formula, space group, system, theory, remark, substitutional energy [eV]
S7 Se3 Sn4 Ta1, "P3m1, #156", "In substitutional on Sn (site 3 of 4), 1 in 12", mBEEF, doubtful: it includes the strain energy of another functional's geometry, 0.4
ordered In0.25Ga0.75Se, -, "Ge substitutional on Ga (site 3 of 3) in a sheet, 1 in 12", PBEsol, doubtful, 1.5
Br1 I1 O2 Y2, "P4mm, #99", "Te substitutional on Br, 1 in 4", LDA, doubtful: it includes the strain energy of another functional's geometry, 3.1
strontium dialuminate, "C2/c, #15", "Ni substitutional on Al (site 1 of 2), 1 in 8", PBEsol, -, 6.8
ZrNi2Si2, I4/mmm, "Re substituting for Ni, 1 in 10", PBEsol, -, 1.5
Au2 Pd1 Zn5, "C2/m, #12", "Ni substitutional on Pd, 1 in 4", HSE06, -, 1.1
Sr2Bi2O7, Imma, "Ba substituting for Sr (site 1 of 2), 1 in 8", PET-OMat-S (machine-learned potential), -, 0.5
Mg2 S7 Se1 Zn6, "P3m1, #156", "Te substitutional on S (site 4 of 7), 1 in 21", PBEsol, -, 1.1